Calculated properties

Q: What does r²SCAN+D3(BJ) give for CaLa2Hg3 in P4/mmm?
A: The DOS near EF (about ±0.2 eV) is 0.909 states/eV per atom.